Computed values

r²SCAN+rVV10 predicts that rhombohedral Rb$_2$Pb(OH)$_6$ in R$\bar{3}$ has a volume of 11.4 Å³/atom.

DFT (r2SCAN) predicts that tetragonal ThMn$_2$AlGe in I4mm has a volume of 19.3 Å³/atom.

r²SCAN+rVV10 gives monoclinic KLuHf$_2$O$_6$ in C2/m a formation energy of -3.50 eV/atom.

DFT (r2SCAN) gives orthorhombic CaFeVO$_5$ in Pbam a largest atomic moment of 3.73 μB, a magnetisation of 0.00 T and a lead of parallel spins over the best other order of -18 meV per magnetic atom.

DFT (r2SCAN) predicts that EuLuCuS3 in Cmcm (remark: the magnetic order is undecided) has a net magnetic moment of 1.17 μB/atom.

hybrid DFT (HSE06) gives orthorhombic MgHgF$_4$ in Cmmm a calculated least direct gap of 4.41 eV, a density of 6.00 g/cm³ and an energy above competing phases of 51 meV/atom.

hybrid DFT (HSE06) predicts that triclinic Hf$_2$Ta$_2$O$_9$ in P$\bar{1}$ has a volume of 10.2 Å³/atom.

DFT (r2SCAN) gives monoclinic HgRh$_2$SnSe$_4$ in P2/m a volume of 21.2 Å³/atom.

r²SCAN fit to orders, mean field gives tetragonal MnO$_2$ in I4/m (transition: Néel) a mean-field Néel temperature by the fit to orders of 184 K.

hybrid DFT (HSE06) gives monoclinic La$_4$O$_4$(SO$_4$)S in C2 a calculated band gap of 4.20 eV.

r²SCAN+U predicts that triclinic Ag$_3$Cu$_3$Mn$_2$O$_{10}$ in P$\bar{1}$ has a calculated least direct gap of 0.79 eV.

PBE0 predicts that monoclinic Ca$_6$Zr$_5$TiF$_{36}$ in C2/m has a volume of 19.2 Å³/atom.